| crystal | symmetry | theory | remark | maximum zone-center phonon frequency (no LO-TO splitting) [1/cm] |
|---|---|---|---|---|
| TiNbGa2As2 | P4mm | r2SCAN meta-GGA | without LO-TO splitting | 269 |